Formula  Case  Method  Remark  Shortest Sb-Sb distance within the cluster [Å]  Shortest distance to a surface O atom [Å]  Net Bader charge on the cluster [e]  Net Hirshfeld spin moment on the cluster [μB]  Adhesion energy against the free cluster frozen in this shape (positive if bound) [eV]
a 5-atom Sb cluster on bare RuO2(110)  lowest heaped or upright form  PBEsol  the slab's magnetism may be an artefact  2.74  2.04  2.46  0.0  8.46